Calculated properties

crystal	space group	case	method	remark	result	experiment
AlPd2Nb	P4/mmm, No. 123	at 2 GPa	MACE-MPA-0 (machine-learned potential)	-	average volume per atom 15.0 Å^3/atom	-
Pt2SiGe3	Pn-3m, No. 224	-	PBEsol	-	average volume per atom 17.5 Å^3/atom	-
In2BiSb3Te2	P1	-	PBEsol	-	E_form -0.10 eV per atom	-
SnGaCuSe4	I-4, No. 82	-	DD-RSH-CAM	-	calculated energy band gap 1.66 eV	SnGaCuSe4 (tetragonal): band gap 1.42 eV
BiSnCuTe	R3m, No. 160	-	PET-MAD-S 1.6 (machine-learned potential)	without LO-TO splitting	highest phonon wavenumber at q = 0 (without LO–TO splitting) 185 cm-1	-
ZrLuBa2O6	C2/m, No. 12	-	AM05+U	-	average DOS within approximately ±0.2 eV of the Fermi level 1.018 states/eV per atom	-
Ti2MoCr	Fm-3m	-	r2SCAN	not the ground state	average volume per atom 15.7 Å^3/atom	-
CeSnO4	P4/mmm	-4.5% biaxial strain in the (001) plane	rVV10+U+SOC	-	lowest zone-center optical phonon frequency (negative if imaginary) -321.8 cm-1	-